First-principles data

| Crystal | Case | Method | Remark | ²⁹Si isotropic hf coupling (Axx + Ayy + Azz)/3 [MHz] | ²⁹Si anisotropic hyperfine parameter b (with A∥ = a + 2b) [MHz] |
|---|---|---|---|---|---|
| 3C-SiC | defect pair of a carbon vacancy defect and a phosphorus-for-silicon substitution, 3C polytype, charge 0, spin 1/2, about Cs symmetry, nucleus: Si with 3 C at 1.88 to 1.98 Å, 3.03 Å from the atom with the most spin, mean of 2 alike | r²SCAN on HSE06 geometries | the isotropic part lacks core polarization | -12.7 | -6.44 |